First-principles data

Pb5SSe2Te2 [Imm2], (100) surface plane, 8.8 Å film
functional: r2SCAN
⟨dNN⟩: 2.873 Å
geometric slab thickness excluding atomic radii: 7.025 Å
minimum atomic pair distance r_min: 2.704 Å

SrRh2Sn2 [I4/mmm], (101) surface plane, 4.1 Å film
functional: r2SCAN
⟨dNN⟩: 2.758 Å
geometric slab thickness excluding atomic radii: 3.773 Å
minimum atomic pair distance r_min: 2.572 Å